crystal  space group  system  theory  remark  result
In2Al2PAs3  Cmm2  -  DFT (PBEsol)  -  effective mass of electrons 0.08 mₑ
Y3CoTe  P21/m  -  hybrid DFT (HSE06)  -  E_f -0.60 eV atom⁻¹
InGa2Al3P6(1 0 0) slab  C2  17.6 Å thick film  N12-SX  -  calculated E_gap 1.92 eV
Ta5Ru(1 1 0) slab  P4/mmm  9.1 Å thick film  hybrid DFT (HSE06)  doubtful: it includes the strain energy of another functional's geometry  γ_surf 2.85 J/m^2
hexagonal W2N3  -  oxygen replacing nitrogen (3-fold site), substitution level 1/24  DFT (LDA)  -  N(E) within ~0.4 eV of EF 0.390 states/eV per atom
V2TiMoS8  Pmm2  Pb substituting for V (site 2 of 2), 1 in 4  r²SCAN+D3(BJ)  -  N(E) within ~0.4 eV of EF 0.424 states/eV per atom; spin polarization around the Fermi energy 30.22 %; total spin magnetic moment of the cell 2.998 μ_B; largest local spin magnetic moment μ_spin 1.069 μ_B
RbLiZnO2(1 0 0) slab  C2/m  14.3 Å thick film  r²SCAN+D4  -  electron affinity 0.78 eV
Pb2AsI  R3m  neutral I vacancy, 28-atom cell  DFT (PBEsol)  -  N(E) within ~0.4 eV of EF 0.198 states/eV per atom
Ga2Al2P3As  Cmm2  -  GFN1-xTB (tight binding)  -  Debye temperature ΘD from the average sound velocity 375.1 K
Ca2SCl2  P-3m1  -  rVV10  doubtful  hole effective mass (harmonic mean over directions) 0.979 mₑ
Ti5NbZn6  Immm  -  PBEsol+DMFT  -  largest long-lived d-shell local moment in the paramagnetic state 0.506 μ_B; largest instantaneous d-shell moment m_inst 1.774 μ_B; quasiparticle mass enhancement 1/Z 1.422
La4HfAs5  I4  phosphorus replacing arsenic (next to 2 Hf and 4 La), substitution level 1/15  DFT (PBEsol)  -  substitution energy E_sub -0.12 eV
Ta3Ru4Al  R-3m  -  r²SCAN+rVV10  doubtful: it includes the strain energy of another functional's geometry  E_f -0.56 eV atom⁻¹
AgTl2AsSe4  P1  neutral antisite arsenic on the thallium sublattice (next to 1 Ag, 1 As, 6 Se and 2 Tl), 32-atom supercell, referenced to the pure elements  DFT (PBEsol)  -  formation energy E_f 1.28 eV
La2AlSi2  P4/mbm  neutral La vacancy, 30-atom cell, from the pure elements  DFT (r2SCAN)  -  formation energy E_f 3.35 eV
Cd4MnSe4Te  I-4  neutral antisite tellurium on the selenium sublattice, 30-atom supercell, referenced to the pure elements  hybrid DFT (HSE06)  -  formation energy E_f 0.48 eV
ordered Hf0.5Ti1.5CN(11-20) slab  R3m  7.7 Å thick film  optB86b-vdW  -  work function φ 3.64 eV
TaMo7N8  Cm  neutral molybdenum vacancy defect (site 3 of 5), 32 atoms per supercell  DFT (r2SCAN)  -  N(E) within ~0.4 eV of EF 0.402 states/eV per atom
ordered SnS1.5Te0.5  P3m1  neutral tellurium vacancy defect, 24-atom supercell, referenced to the pure elements  SevenNet-0 (machine-learned potential)  doubtful: it includes the strain energy of another functional's geometry  formation energy E_f -0.09 eV
ScZr5Zn4  P4/mmm  -  DFT (r2SCAN)  -  lattice parameter a 3.304 Å; unit cell dimension c 17.85 Å; theoretical density 6.497 g/cm^3; mean nearest-neighbor separation 2.912 Å; shortest interatomic distance d_min 2.874 Å
Tl2AlF5  Cmcm  indium replacing thallium, substitution level 1/8  hybrid DFT (HSE06)  -  lattice parameter a 9.301 Å; b 9.267 Å; unit cell dimension c 7.363 Å; mean distance between the dopant and its 10 nearest neighbours 3.108 Å; change in average atomic volume 4.021 %
Cu2Ni3Ge2(10-11) slab  R-3m  10.1 Å thick film  r²SCAN+rVV10  -  N(E) within ~0.2 eV of EF 0.599 states/eV per atom
Fe2HfSi2(0 1 0) slab  Pbcm  3.5 Å thick film  DFT (PBEsol)  -  work function φ 4.39 eV
ScAgTe2(11-20) slab  P-3m1  10.4 Å thick film  SOGGA  -  electron affinity 4.37 eV